Simulation summary

With r2SCAN meta-GGA, we obtain for a metal with a share of the trapped electrons at an O vacancy (charge 0) in amorphous In-Ga-Zn oxide (In:Ga:Zn = 5:1:6) (remark: such values missed their lab check, which had only other elements; a learned potential made the glass; some sites may ionize in a larger cell; some sites include a lasting rearrangement of the glass) an unsigned ¹¹⁵In QCC (C_Q), avg. of the 3 sites with In–O CN of 5 of 203 MHz. Calculations on a metal with a share of the trapped electrons at an O vacancy (charge 0) in a-In-Zn-O (cation ratio In:Zn = 1:2) with LAK on r²SCAN geometries (remark: such values missed their lab check, which had only other elements; a learned potential made the glass; some sites may ionize in a larger cell; some sites aren't minima in HSE06; some sites include a lasting rearrangement of the glass) yield an unsigned ¹¹⁵In QCC (C_Q), avg. of the 5 sites with In–O CN of 5 of 152 MHz.